Formula & Symmetry & System & Functional & Remark & Log10 of the vacancies per host atom needed to trap half of the Cl (100 °C) & Log10 of the vacancies per host atom needed to trap half of the Cl (400 °C) & Log10 of the vacancies per host atom needed to trap half of the Cl (800 °C) \\
\hline
Ti$_2$N & P4$_2$/mnm & chlorine trapped by the titanium vacancy & r2SCAN meta-GGA & not checked against measurements; the lowest interstitial has a host atom off its site, which may take a high barrier to reach; in the undisturbed crystal it would dissolve less, bind to vacancies more strongly and perhaps move faster & -34.4 & -19.2 & -12.1 \\